Simulation summary

| formula | symmetry | case | theory | result |
|---|---|---|---|---|
| KGeIO<sub>6</sub> | P312 | - | HSE06, of the electrons alone, at long wavelengths | birefringence δ 0.229; refr. index 1.663 |
| Ag<sub>2</sub>InGaSe<sub>4</sub> | I-42m | - | r2SCAN | heat of formation -0.5 eV per atom |
| FeZn | P4/mmm | - | r2SCAN | shear modulus 56 GPa; modulus of elasticity in tension 147 GPa |
| Ni<sub>3</sub>Sb | Pmmn | - | the Boltzmann equation for a metal (r²SCAN, scaled by Ziman's formula, with PBEsol's spin-orbit correction) | phonon contribution to the resistivity at 77 K from Ziman's formula with the r2SCAN functional and any spin-orbit coupling (SOC) correction 1.86 μΩ·cm |
| Sc<sub>6</sub>Al<sub>2</sub>C | Fm-3m | - | r2SCAN | shear modulus 57 GPa; modulus of elasticity in tension 138 GPa |
| Y<sub>3</sub>Te<sub>4</sub> | C2/m | - | r²SCAN+rVV10, for the best-conducting or the mean polarisation | first plasmon energy E<sub>p</sub> (best-conducting or mean polarisation) 1.13 eV |
| Bi<sub>4</sub>Te<sub>3</sub>Se<sub>3</sub> | R3m | - | HSE06+D3 | calculated E<sub>gap</sub> 0.4 eV |
| CuGeON | Pmc2<sub>1</sub> | - | r²SCAN+rVV10 | maximum acousto-optic figure of merit M<sub>2</sub> for longitudinal waves 21.82 10⁻¹⁵ s³/kg; maximum Brillouin figure of merit n⁷p²/(ρv) 381 10⁻⁹ m² s/kg; mean refractive index change per unit pressure 9.10 10⁻³ per GPa; largest stress-optical coefficient 15 per TPa |
| Ca3TlN | Pm-3m | - | rev-vdW-DF2 | theoretical density 4.80 g/cc; energy above the lowest-energy combination of other phases 18 meV per atom; Fermi-level density of states 0.64 per eV per atom |
| La2W3O12 | C2/c | - | HSE06 | magnetic moment 0.0 Bohr magnetons per atom |
| Al<sub>2</sub>MoO<sub>6</sub> | P4<sub>2</sub>/mnm | - | r2SCAN | R(58.4 nm) from TDDFT 20.57 %; R(30.4 nm) from TDDFT 0.70 %; attenuation length at a wavelength of 58.4 nm from time-dependent DFT 5.3 nm; attenuation length at a wavelength of 30.4 nm from time-dependent DFT 16.5 nm |
| YAgGa | C2/m | - | r2SCAN | theoretical density 7.02 g/cc; energy above the lowest-energy combination of other phases 29 meV per atom; cohesive energy per atom 3.82 eV per atom; Fermi-level density of states 0.43 per eV per atom |
| LiLa3Ti4O12 | Cm | - | G0W0 from r²SCAN | reduction in band dispersion at E<sub>F</sub> by G₀W₀ corrections to r²SCAN 1 %; occupied quasiparticle bandwidth from one-shot GW on r2SCAN 0.59 eV; G0W0 quasiparticle weight at the Fermi level (r2SCAN starting point) 0.526 |
| LiGaGe<sub>2</sub>Se<sub>6</sub> | Cc | (1 0 0)-oriented surface | r2SCAN | surface energy 0.3 J/m2 |
| K₂TbCl₅ | No. 62 | - | r2SCAN | heat of formation -2.5 eV per atom |
| Ta<sub>5</sub>B<sub>6</sub> | Cmmm | (1 1 1)-oriented surface | r2SCAN | surface energy 3.0 J/m2 |